PBEsol run on MgGa2Te4 (I422) finished: formation energy = -0.31 eV per atom